Calculated properties

Compound, Space group, Case, Theory, Remark, Result
GeTe, -, "neutral Te vacancy in a sheet, 36-atom cell, Ge-rich", SevenNet-0 (machine-learned potential), -, E_form 0.53 eV
Mo4C3, R3m, -, LDA, "doubtful: the average over energy may be far from the value at the Fermi level itself, and can even change the other way", DOS near EF (about ±0.4 eV) 0.567 states/eV per atom